the reaction SiHI2* → SiI2* + H* on Si-terminated CoSi2(111)
functional: harmonic transition-state theory on rev-vdW-DF2
remark: this method missed its lab check on barriers
log₁₀ of the forward rate constant k_f (s⁻¹) at 200 °C: 9.7
log₁₀ of the forward rate constant k_f (s⁻¹) at 300 °C: 10.3
log₁₀ of the forward rate constant k_f (s⁻¹) at 400 °C: 10.7
log10 k_b (s⁻¹ per site, unit coverages) at 300 °C: 8.3

MoO₂Br₂* → MoO₂Br* + Br* on Mo(321)
functional: harmonic transition-state theory on rev-vdW-DF2
remark: this method missed its lab check on barriers; it probably has a faster way to split; only an estimate, as no saddle converged
log₁₀ of the forward rate constant k_f (s⁻¹) at 200 °C: 11.1
log₁₀ of the forward rate constant k_f (s⁻¹) at 300 °C: 11.3
log₁₀ of the forward rate constant k_f (s⁻¹) at 400 °C: 11.5
log10 k_b (s⁻¹ per site, unit coverages) at 300 °C: 6.0
base-10 logarithm of the reactive sticking coefficient at 300 °C: 0.0

dissociation of adsorbed Al(CH₃CH(CH₂)CH₃) into adsorbed Al and adsorbed CH₃CH(CH₂)CH₃ on Al/Ir-terminated IrAl(110)
functional: harmonic transition-state theory on optB88-vdW//rev-vdW-DF2
remark: the same calculation in rev-vdW-DF2 missed its lab check on barriers; a much lower path may exist
log₁₀ of the forward rate constant k_f (s⁻¹) at 200 °C: -3.5
log₁₀ of the forward rate constant k_f (s⁻¹) at 300 °C: -0.7
log₁₀ of the forward rate constant k_f (s⁻¹) at 400 °C: 1.3
log10 k_b (s⁻¹ per site, unit coverages) at 300 °C: 6.3

CH₃C(CH)CH₃* → CH₃C(C)CH₃* + H* on Ru(101̄1)
functional: harmonic transition-state theory on rev-vdW-DF2
remark: this method missed its lab check on barriers
log₁₀ of the forward rate constant k_f (s⁻¹) at 200 °C: 12.4
log₁₀ of the forward rate constant k_f (s⁻¹) at 300 °C: 12.6
log₁₀ of the forward rate constant k_f (s⁻¹) at 400 °C: 12.7
log10 k_b (s⁻¹ per site, unit coverages) at 300 °C: 6.3

surface reaction SiHN(C(CH₃)(NCH(CH₃)₂))(CH(CH₃)₂)(ads) → SiN(C(CH₃)(NCH(CH₃)₂))(CH(CH₃)₂)(ads) + H(ads) on NiSi(111) with Ni/Si termination
functional: harmonic transition-state theory on r²SCAN+rVV10//rev-vdW-DF2
remark: the same calculation in rev-vdW-DF2 missed its lab check on barriers; the surface itself rearranges
log₁₀ of the forward rate constant k_f (s⁻¹) at 200 °C: 13.0
log₁₀ of the forward rate constant k_f (s⁻¹) at 300 °C: 13.0
log₁₀ of the forward rate constant k_f (s⁻¹) at 400 °C: 13.0
log10 k_b (s⁻¹ per site, unit coverages) at 300 °C: 5.1

dissociation of adsorbed CH₂CHCC into adsorbed CHCHCC and H on the Al/Rh-terminated RhAl(110) surface
functional: harmonic transition-state theory on RPBE//rev-vdW-DF2
log₁₀ of the forward rate constant k_f (s⁻¹) at 200 °C: 5.4
log₁₀ of the forward rate constant k_f (s⁻¹) at 300 °C: 6.6
log₁₀ of the forward rate constant k_f (s⁻¹) at 400 °C: 7.4
log10 k_b (s⁻¹ per site, unit coverages) at 300 °C: 8.0

the reaction NH3* + Cl* → NH2* + HCl* on Al-terminated θ-CuAl2(001)
functional: harmonic transition-state theory on rev-vdW-DF2
remark: this method missed its lab check on barriers; a lower minimum lies just before the saddle
log10(k_f/s⁻¹) at 200 °C, per site at unit coverages: -3.7
log10(k_f/s⁻¹) at 300 °C, per site at unit coverages: -0.9
log10(k_f/s⁻¹) at 400 °C, per site at unit coverages: 1.1

the reaction SiHOC(CH3)(CHC(CH3)(O))* → acac* + SiH* on Si-terminated PtSi(011) (axes b < a < c), acac: acetylacetonate
functional: harmonic transition-state theory on RPBE//rev-vdW-DF2
remark: a much lower path may exist
log₁₀ of the forward rate constant k_f (s⁻¹) at 200 °C: 0.1
log₁₀ of the forward rate constant k_f (s⁻¹) at 300 °C: 2.7
log₁₀ of the forward rate constant k_f (s⁻¹) at 400 °C: 4.5
log10 k_b (s⁻¹ per site, unit coverages) at 300 °C: 3.4

dissociation of adsorbed CH₃NCH₂ into adsorbed CH₃NCH and H on the Al/Sc-terminated Al₃Sc(111) surface
functional: harmonic transition-state theory on RPBE//rev-vdW-DF2
log₁₀ of the forward rate constant k_f (s⁻¹) at 200 °C: 7.3
log₁₀ of the forward rate constant k_f (s⁻¹) at 300 °C: 8.3
log₁₀ of the forward rate constant k_f (s⁻¹) at 400 °C: 9.0
log10 k_b (s⁻¹ per site, unit coverages) at 300 °C: 8.5
base-10 logarithm of the reactive sticking coefficient at 300 °C: -0.6

elementary step Al(N(CH₃)₂)F₂* → AlF₂* + N(CH₃)₂* over γ-TiAl(110) with Al termination
functional: harmonic transition-state theory on rev-vdW-DF2
remark: this method missed its lab check on barriers
log₁₀ of the forward rate constant k_f (s⁻¹) at 200 °C: 3.3
log₁₀ of the forward rate constant k_f (s⁻¹) at 300 °C: 5.1
log₁₀ of the forward rate constant k_f (s⁻¹) at 400 °C: 6.3
log10 k_b (s⁻¹ per site, unit coverages) at 300 °C: 8.8
base-10 logarithm of the reactive sticking coefficient at 300 °C: 0.0

the reaction AlFI2* → AlFI* + I* on Al/Co-terminated CoAl(110)
functional: harmonic transition-state theory on rev-vdW-DF2
remark: this method missed its lab check on barriers; an adsorbate has partly split
log₁₀ of the forward rate constant k_f (s⁻¹) at 200 °C: 10.7
log₁₀ of the forward rate constant k_f (s⁻¹) at 300 °C: 11.0
log₁₀ of the forward rate constant k_f (s⁻¹) at 400 °C: 11.2

reaction CpH* → (Cp)* + H* on Rh(111) precovered with 7.9 CO per nm², surface cell area 1.01 nm²
functional: harmonic transition-state theory on rev-vdW-DF2
remark: this method missed its lab check on clean surfaces' barriers
log₁₀ of the forward rate constant k_f (s⁻¹) at 200 °C: 11.7
log₁₀ of the forward rate constant k_f (s⁻¹) at 300 °C: 12.0
log₁₀ of the forward rate constant k_f (s⁻¹) at 400 °C: 12.2
log10 k_b (s⁻¹ per site, unit coverages) at 300 °C: 6.8

the reaction Co(PF3)* → Co* + PF3* on Co/Si-terminated CoSi(100)
functional: harmonic transition-state theory on r²SCAN+rVV10//rev-vdW-DF2
remark: the same calculation in rev-vdW-DF2 missed its lab check on barriers; the energy of spin polarization is rev-vdW-DF2's; may be too high, as its change with spin is borrowed; the slab's lower magnetic state isn't used
log₁₀ of the forward rate constant k_f (s⁻¹) at 200 °C: 5.8
log₁₀ of the forward rate constant k_f (s⁻¹) at 300 °C: 7.0
log₁₀ of the forward rate constant k_f (s⁻¹) at 400 °C: 7.9
log10 k_b (s⁻¹ per site, unit coverages) at 300 °C: 8.1

TaBr₃* + NH₃* formation from Ta(NH₃)Br₃* on the (101̄1) plane of ε-TaN with a terminating N layer
functional: harmonic transition-state theory on RPBE//rev-vdW-DF2
log₁₀ of the forward rate constant k_f (s⁻¹) at 200 °C: 6.5
log₁₀ of the forward rate constant k_f (s⁻¹) at 300 °C: 7.8
log₁₀ of the forward rate constant k_f (s⁻¹) at 400 °C: 8.8
log10 k_b (s⁻¹ per site, unit coverages) at 300 °C: 4.0

CH₃CNC* → CH₃C* + CN* on Ni-terminated δ-Ni₂Si(100) (b < a < c)
functional: harmonic transition-state theory on r²SCAN+rVV10//rev-vdW-DF2
remark: the same calculation in rev-vdW-DF2 missed its lab check on barriers
log₁₀ of the forward rate constant k_f (s⁻¹) at 200 °C: 5.8
log₁₀ of the forward rate constant k_f (s⁻¹) at 300 °C: 7.1
log₁₀ of the forward rate constant k_f (s⁻¹) at 400 °C: 8.1
log10 k_b (s⁻¹ per site, unit coverages) at 300 °C: 1.6

SiIOCH(CH₃)₂* → SiOCH(CH₃)₂* + I* on the Si-terminated C54-TiSi₂(111) surface
functional: harmonic transition-state theory on optB88-vdW//rev-vdW-DF2
remark: the same calculation in rev-vdW-DF2 missed its lab check on barriers; no saddle, as the path falls straight to the products
log₁₀ of the forward rate constant k_f (s⁻¹) at 200 °C: 8.3
log₁₀ of the forward rate constant k_f (s⁻¹) at 300 °C: 9.0
log₁₀ of the forward rate constant k_f (s⁻¹) at 400 °C: 9.5
log10 k_b (s⁻¹ per site, unit coverages) at 300 °C: 9.9

SiC* → C* + Si* on Al/Ni-terminated NiAl(110)
functional: harmonic transition-state theory on RPBE//rev-vdW-DF2
log₁₀ of the forward rate constant k_f (s⁻¹) at 200 °C: 4.2
log₁₀ of the forward rate constant k_f (s⁻¹) at 300 °C: 5.6
log₁₀ of the forward rate constant k_f (s⁻¹) at 400 °C: 6.6
log10 k_b (s⁻¹ per site, unit coverages) at 300 °C: 6.1

decomposition of surface-bound SiBr₂CH₃ to surface-bound CH₃ and SiBr₂ on silicon-terminated TaSi₂(101̄2)
functional: harmonic transition-state theory on RPBE//rev-vdW-DF2
log₁₀ of the forward rate constant k_f (s⁻¹) at 200 °C: 4.0
log₁₀ of the forward rate constant k_f (s⁻¹) at 300 °C: 5.5
log₁₀ of the forward rate constant k_f (s⁻¹) at 400 °C: 6.5
log10 k_b (s⁻¹ per site, unit coverages) at 300 °C: 7.3

dissociation of adsorbed Al(CH₃O)Cl into Al(CH₃O)* and Cl* on Al-terminated Al₃Ta(110)
functional: harmonic transition-state theory on RPBE//rev-vdW-DF2
log₁₀ of the forward rate constant k_f (s⁻¹) at 200 °C: 3.9
log₁₀ of the forward rate constant k_f (s⁻¹) at 300 °C: 5.4
log₁₀ of the forward rate constant k_f (s⁻¹) at 400 °C: 6.5
log10 k_b (s⁻¹ per site, unit coverages) at 300 °C: 12.9

dissociation of adsorbed SiH₂F₂ into SiHF₂* and H* on Si-terminated t-WSi₂(112) (tetragonal)
functional: harmonic transition-state theory on rev-vdW-DF2
remark: this method missed its lab check on barriers
log₁₀ of the forward rate constant k_f (s⁻¹) at 200 °C: 7.4
log₁₀ of the forward rate constant k_f (s⁻¹) at 300 °C: 8.0
log₁₀ of the forward rate constant k_f (s⁻¹) at 400 °C: 8.5
log10 k_b (s⁻¹ per site, unit coverages) at 300 °C: -0.7
base-10 logarithm of the reactive sticking coefficient at 300 °C: -5.1

CH₂CH* → CH₂C* + H* on Pt(111)
functional: harmonic transition-state theory on RPBE//rev-vdW-DF2
log₁₀ of the forward rate constant k_f (s⁻¹) at 200 °C: 7.9
log₁₀ of the forward rate constant k_f (s⁻¹) at 300 °C: 8.8
log₁₀ of the forward rate constant k_f (s⁻¹) at 400 °C: 9.5
log10 k_b (s⁻¹ per site, unit coverages) at 300 °C: 6.3

dissociation of adsorbed CH₂N into HCN* and H* on Si-terminated Mo₅Si₃(110)
functional: harmonic transition-state theory on RPBE//rev-vdW-DF2
remark: the barrier may be too low, as DFT didn't follow the whole path
log₁₀ of the forward rate constant k_f (s⁻¹) at 200 °C: 2.5
log₁₀ of the forward rate constant k_f (s⁻¹) at 300 °C: 4.4
log₁₀ of the forward rate constant k_f (s⁻¹) at 400 °C: 5.8
log10 k_b (s⁻¹ per site, unit coverages) at 300 °C: 6.8

the reaction cyclo[CCCHCHCHCH]* + O* → cyclo[CCCCHCHCH]* + OH* on Ir(111)
functional: harmonic transition-state theory on rev-vdW-DF2
remark: this method missed its lab check on barriers
log10(k_f/s⁻¹) at 200 °C, per site at unit coverages: -2.9
log10(k_f/s⁻¹) at 300 °C, per site at unit coverages: -0.2
log10(k_f/s⁻¹) at 400 °C, per site at unit coverages: 1.8
log10 k_b (s⁻¹ per site, unit coverages) at 300 °C: 7.4

dissociation of adsorbed HCO into CO* and H* on Si-terminated Mo₃Si(110)
functional: harmonic transition-state theory on optB88-vdW//rev-vdW-DF2
remark: the same calculation in rev-vdW-DF2 missed its lab check on barriers; the saddle is mainly another motion than the bond's breaking
log₁₀ of the forward rate constant k_f (s⁻¹) at 200 °C: 9.2
log₁₀ of the forward rate constant k_f (s⁻¹) at 300 °C: 10.1
log₁₀ of the forward rate constant k_f (s⁻¹) at 400 °C: 10.7
log10 k_b (s⁻¹ per site, unit coverages) at 300 °C: 4.4